DFT results

cluster of 4 Rh atoms on the bare TiN(100) surface, before reaction with the surface by DFT (PBEsol) (remark: the same calculation in r2SCAN+rVV10 missed its lab check) -> energy of the heaped or upright form less the flat-lying form -0.15 eV
Rh cluster of 2 atoms on the hydroxylated α-Al2O3(0001) surface, with 15.3 bridging OH per nm², before reaction with the surface by rev-vdW-DF2 (remark: the same calculation in r2SCAN+rVV10 missed its lab check) -> energy of the heaped or upright form less the flat-lying form -0.28 eV